DFT results

Compound & Space group & System & Functional & Remark & Result \\
\hline
As$_2$AuBa$_2$Ni & P-6m2 & - & optB86b-vdW & - & density of electronic states g(E) within roughly 0.2 eV on either side of the Fermi level 0.603 states/eV per atom \\
CoMn$_2$Sn & F-43m & (111) biaxial strain, ε = +1% & AM05 & - & density of electronic states g(E) within roughly 0.2 eV on either side of the Fermi level 1.272 states/eV per atom; average v$_F$ 2.167 10⁵ m/s \\
LuPd2Ga2 & I4/mmm & on the lattice of LuPd2Si2 & WC & - & density of electronic states g(E) within roughly 0.2 eV on either side of the Fermi level 0.597 states/eV per atom \\
CaCdMgZn$_2$ & I-4m2 & - & r2SCAN+D4 & - & density of electronic states g(E) within roughly 0.2 eV on either side of the Fermi level 0.480 states/eV per atom \\
Fe$_3$Mn$_2$ & Fmmm & pressurized to 12 GPa & HSE06 & doubtful: the cell isn't fully relaxed & density of electronic states g(E) within roughly 0.2 eV on either side of the Fermi level 0.498 states/eV per atom; spin polarization near E$_F$ -61.28 %; largest on-site spin moment 3.540 μB \\
MoSi2-type AlAu$_2$ & I4/mmm & - & PBEsol & - & density of electronic states g(E) within roughly 0.2 eV on either side of the Fermi level 0.238 states/eV per atom; average v$_F$ 11.53 10⁵ m/s \\
Hf$_2$N$_4$VZr & Pmm2 & - & r2SCAN+SOC & - & density of electronic states g(E) within roughly 0.2 eV on either side of the Fermi level 0.448 states/eV per atom \\
Zr4GeC2S & P-6m2 & - & HSE06 & - & density of electronic states g(E) within roughly 0.2 eV on either side of the Fermi level 0.296 states/eV per atom \\
HfZr2RuN4 & P-6m2 & - & PBEsol & - & density of electronic states g(E) within roughly 0.2 eV on either side of the Fermi level 0.515 states/eV per atom \\
D022 Ni$_3$W & - & - & PBEsol+SOC & - & density of electronic states g(E) within roughly 0.2 eV on either side of the Fermi level 0.680 states/eV per atom \\
CaSiZn & C2/m & same cell size and shape as CaZnAl & WC & - & density of electronic states g(E) within roughly 0.2 eV on either side of the Fermi level 0.303 states/eV per atom \\
HfMg$_3$Pd$_4$ & P4/mmm & - & PBEsol & - & density of electronic states g(E) within roughly 0.2 eV on either side of the Fermi level 0.462 states/eV per atom; elastic stiffness constant C$_{11}$ 84.47 GPa; elastic stiffness constant C$_{12}$ 79.44 GPa; elastic stiffness constant C$_{13}$ 108.0 GPa; elastic stiffness constant C$_{33}$ 119.5 GPa; elastic stiffness constant C$_{44}$ 57.19 GPa \\
NiAs-type VP & P63/mmc & started as NiAs type & PBEsol & - & density of electronic states g(E) within roughly 0.2 eV on either side of the Fermi level 0.604 states/eV per atom; intraband plasma energy for polarisation parallel to the basal plane 2.933 eV; directionally averaged resistivity–mean free path product 14.52 10⁻¹⁶ Ω m²; ρλ figure of merit for basal-plane transport 15.59 10⁻¹⁶ Ω m²; bulk resistivity × MFP, c direction 12.77 10⁻¹⁶ Ω m² \\
BiSbSc$_2$ & P6$_3$/mmc & pressurized to 1.5 GPa & HSE06 & - & density of electronic states g(E) within roughly 0.2 eV on either side of the Fermi level 0.143 states/eV per atom \\
CGe$_3$Pb$_4$ & P-4m2 & - & HSE06 & - & density of electronic states g(E) within roughly 0.2 eV on either side of the Fermi level 0.208 states/eV per atom; isotropic shear modulus μ (Hill approximation) 25.86 GPa; E$_{VRH}$ 66.20 GPa; elastic stiffness constant C$_{11}$ 85.55 GPa; elastic stiffness constant C$_{12}$ 28.71 GPa; elastic stiffness constant C$_{13}$ 37.15 GPa \\
AuTiZr & I4mm & same cell size and shape as ZrTiPd & TASK & - & density of electronic states g(E) within roughly 0.2 eV on either side of the Fermi level 0.439 states/eV per atom; average v$_F$ 4.041 10⁵ m/s \\
CaSbSn$_2$ & P4/mmm & - & PBEsol+D3(BJ) & - & density of electronic states g(E) within roughly 0.2 eV on either side of the Fermi level 0.523 states/eV per atom \\
AlCdRh$_2$ & Fm-3m & - & HISS & - & density of electronic states g(E) within roughly 0.2 eV on either side of the Fermi level 0.237 states/eV per atom; average v$_F$ 9.480 10⁵ m/s; isotropic shear modulus μ (Hill approximation) 80.62 GPa; E$_{VRH}$ 212.2 GPa; elastic stiffness constant C$_{11}$ 292.1 GPa; elastic stiffness constant C$_{12}$ 142.8 GPa \\
rock-salt SiTe & - & - & rSCAN & - & density of electronic states g(E) within roughly 0.2 eV on either side of the Fermi level 0.235 states/eV per atom; average v$_F$ 7.261 10⁵ m/s \\
PtSnY & P6$_3$mc & - & r²SCAN & - & density of electronic states g(E) within roughly 0.2 eV on either side of the Fermi level 0.571 states/eV per atom \\
Ag$_4$ScY & C2/m & (010) plane strained biaxially by +1.5%, remaining dimensions unchanged & r2SCAN+SOC & - & density of electronic states g(E) within roughly 0.2 eV on either side of the Fermi level 0.393 states/eV per atom; strain energy E$_s$ 5.420 meV/atom; ⟨σ$_∥$⟩ (tension positive) 2.814 GPa \\
P$_2$ScY$_2$Zr & Immm & (001) biaxial strain, ε = +1.6% & WC & - & density of electronic states g(E) within roughly 0.2 eV on either side of the Fermi level 1.169 states/eV per atom; strain energy E$_s$ 6.732 meV/atom; ⟨σ$_∥$⟩ (tension positive) 2.797 GPa \\
AsGeOs$_2$Y & I4mm & - & LDA & - & density of electronic states g(E) within roughly 0.2 eV on either side of the Fermi level 0.393 states/eV per atom \\
Ba$_3$Br$_2$N$_4$Sr & P1 & - & LDA & - & density of electronic states g(E) within roughly 0.2 eV on either side of the Fermi level 0.454 states/eV per atom \\